Calculated properties

cassiterite (SnO2), substitutional In on the Sn site next to substitutional Al on the Sn site, charge -1, spin 1/2, about Cs symmetry, nucleus: Sn with 6 O at 2.06 to 2.10 Å, 3.56 Å from the atom with the most spin by PBEsol on HSE06 geometries → site spin magnetisation (Voronoi-cell integration) -0.001 electrons
initially clean Cu(111) with 27.3 H atoms added per nm², recoil ejection of H from the surface, T = 0 K, cell area A = 0.66 nm², outward recoil ⊥ surface, outermost H bound to 3 substrate Cu atoms by r²SCAN molecular dynamics (remark: not checked against measurements) → estimated outward kinetic energy of the ejected H atom after a recoil of 3.813 eV 1.25 eV
HfB2 (P6/mmm), interstitial C diffusion, 2D migration within the (001) plane, highest saddle point, C with 2 B neighbours, host B relaxed off-site by r2SCAN → Bader charge on C -2.33 e, C Bader volume 10.4 Å3
T-phase (P4mm) KNbO3 (001) layer between two grounded Rh (001) contacts, NbO2-bottom, KO-top film 16 cation planes thick, fcc Rh electrodes in-plane matched to the film, abrupt single-domain, P toward the top electrode after spontaneous reversal from the opposite direction, plane numbering increasing along P by r²SCAN+rVV10 (remark: not checked against measurements) → out-of-plane polar cation–anion displacement in cation layer 13 0.15 Å, out-of-plane polar cation–anion displacement in cation layer 14 0.08 Å, out-of-plane polar cation–anion displacement in cation layer 15 0.17 Å, out-of-plane polar cation–anion displacement in cation layer 16 -0.19 Å
Ag adatom on Al(100) by transition-state theory on r²SCAN+rVV10 (remark: this method missed its lab check on barriers; the prefactor is assumed, and may be tenfold off) → adatom-surface atom exchange rate per path at 25 °C 12000 s⁻¹, adatom-surface atom exchange rate per path at 100 °C 580000 s⁻¹, adatom-surface atom exchange rate per path at 250 °C 4.9e+07 s⁻¹, adatom-surface atom exchange rate per path at 400 °C 5.7e+08 s⁻¹
HfN (Fm-3m), Fe migration by the vacancy mechanism, on Hf's site, paired with a vacancy of Hf by r2SCAN (remark: not checked against measurements; activation energies built on it missed their lab check) → 3D migration barrier 3.19 eV, highest saddle-point energy for solute jumps, relative to the most stable solute–vacancy pair 3.19 eV
Si-I, S at a substitutional site next to Au at a substitutional site, total spin moment of 1 μB in the 0 charge state and 0 μB in the -1 charge state by r²SCAN + one-dimensional multiphonon theory with HSE06 coupling (remark: such values missed their lab check badly, and real capture can be far faster) → direct multiphonon-emission cross section for conduction-band electron capture at room temperature, q = 0 2.9e-16 cm²
Si–Si bond cleavage in the silicon cluster model SiH3-SiH3 by HF in water, explicit solvation by 2 further H2O, 1 mol dm⁻³ etchant, by an associative mechanism by ωB97M-V/C-PCM//B3LYP-D4 (remark: this method missed its lab check) → ΔG(separated reactants → reactant complex) at 25 °C 33.8 kJ mol⁻¹, Gibbs activation energy ΔG‡ of TS1 measured from the separate reactants (2 H transfers with formation of the Si-F bond, 25 °C) 137.0 kJ mol⁻¹, relative Gibbs energy of the intermediate adduct (25 °C, separated reactants taken as zero) 131.6 kJ mol⁻¹, G(TS2) − G(separated reactants) for Si–Si cleavage with H transfer at 25 °C 135.1 kJ mol⁻¹, product-complex free energy at 25 °C, referenced to the free reactants -65.0 kJ mol⁻¹
Pt(acac)2-based thermal ALD of platinum on platinum (111) with H2O2 as the reactant gas, doses: 10 Pa for 2 s then 100 Pa for 10 s, with 5 s purges, acac: acetylacetonate by a mean-field microkinetic model on optB88-vdW//rev-vdW-DF2 (worse than guessing on published processes) (remark: this model missed its lab check; the model has no sink for the precursor's carbon, so any that stays limits growth; no sign that the precursor is stable; saturation is unsure, as dense layers rebuild the surface) → ALD window upper limit (scan range 50–400 °C) 350 °C
Al2SbAs (P-4m2), Gd on Al's site, an ordered alloy by HSE06 → distance between Gd and its nearest neighbor As in the 0 charge state 2.78 Å, Gd displacement from the ideal lattice site, charge state 0 0.28 Å
reduced-density amorphous InGaZnO4 (ρ = 5.24 g cm⁻³), O atom (neighbours Zn at 1.83 Å (which has 3 O), Zn at 1.86 Å (4 O), Zn at 1.91 Å (4 O); 2.89 Å from the defect) at an O vacancy (charge +2; the missing O was bonded to 1 In, 1 Ga and 1 Zn; nearest metals Zn at 2.2 Å, Ga at 3.0 Å, Zn at 3.4 Å, In at 3.4 Å and Zn at 3.4 Å) by LAK with a full core hole on r²SCAN geometries (remark: such values missed their lab check; a learned potential made the glass; the structure isn't a minimum in HSE06; includes a lasting rearrangement of the glass) → change in oxygen K-edge X-ray absorption onset energy from that of the same atom without the defect -1.30 eV, O K-edge absorption centroid shift relative to the same atom without the defect -0.07 eV
adsorbate-free Ir(111), band of the bend of CH bonded to two C and Ru (the 5th highest in wavenumber of 5 such; 3 modes per cell) at the reacting site after the step Ru(EtCp)2 → C14H17Ru* + H* (Ru(EtCp)2 dissociates at a C-H bond of an ethyl's CH3), lateral cell size 1.0 nm² by PBEsol (remark: not checked against measurements; the product may have lower forms) → per-cell infrared absorption intensity for light polarized normal to the surface 11 km/mol
gaseous TaCl4(dmp), name: tetrachloro(3-dimethylaminopropyl)tantalum by G0W0@ωB97X-D3(BJ)//ωB97X-D3(BJ) (remark: not checked against measurements) → EB of occupied level 13 (numbered from the HOMO, degenerate levels grouped) 13.8 eV, EB of occupied level 14 (numbered from the HOMO, degenerate levels grouped) 14.1 eV, EB of occupied level 15 (numbered from the HOMO, degenerate levels grouped) 14.9 eV, EB of occupied level 16 (numbered from the HOMO, degenerate levels grouped) 15.7 eV, EB of occupied level 17 (numbered from the HOMO, degenerate levels grouped) 16.3 eV, EB of occupied level 18 (numbered from the HOMO, degenerate levels grouped) 17.3 eV
3C-SiC, Si vacancy next to substitutional B on the Si site, lowest formation energy configuration for each q by DD-r²SCAN (remark: the spin is unsure; the pair may not be bound; not checked against measurements) → lowest diagonal component of the elastic dipole tensor in its principal axes, for charge state -2 and a Fermi level at the valence band edge (positive if it swells the crystal) -7.2 eV, middle eigenvalue of the elastic dipole tensor, charge state -2, EF at the valence band maximum (positive for lattice expansion) -5.3 eV, highest principal component of the elastic dipole tensor, P_max (charge state -2, Fermi level at the valence band maximum, positive for expansion of the host) -1.2 eV
hydroxyl-covered (0001) facet of hexagonal-phase La2O3 (10.0 OH/nm²), band of the rock of CH3 bonded to Si (mixed with the antisymmetric Si-C stretch of CH3 bonded to Si; the lower in wavenumber of 2 such; 2 modes per cell) at the reacting site after the step O-H* + SiMe3(NMe2) → O-SiMe3* + HNMe2, lateral cell size 1.2 nm² by r²SCAN+rVV10 (remark: not checked against measurements; one of several forms of this termination; the product may have lower forms) → per-cell infrared absorption intensity for light polarized normal to the surface 0.9 km/mol
ordered Mg0.5Zn0.5Se (P-4m2), substitutional K on the Zn site, ordered alloy by HSE06 (remark: a lower state may be missing; a charge may not be stable; the host's gap may be too narrow; not checked against measurements) → charge-state transition level (+/0) referenced to the VBM 0.46 eV, charge-state transition level (+/0) under the CBM 2.49 eV, charge-state transition level (0/−) referenced to the VBM 0.49 eV, charge-state transition level (0/−) under the CBM 2.45 eV